Formula	Case	Method	Remark	Core-level Mo 3d5/2 binding energy (from the Fermi level, calibrated to one measured line) [eV]	Core-level Mo 3d5/2 binding-energy shift (relative to the substrate's own line) [eV]
clean (110) surface of molybdenum	surface Mo atom (bonded to H and 10 Mo, and to C and Mo of the adsorbate; 0.1 Å above the adsorbate-free surface's top heavy atom; one of 2 alike) beside reacted Mo(C6H6)2 (split into C12H11Mo (on Mo) and H (on Mo)), adsorption density 0.89 nm⁻²	RPBE ΔSCF on r2SCAN+rVV10 geometries	its lab check passed, but had no case like this; other products may be lower	227.78	-0.11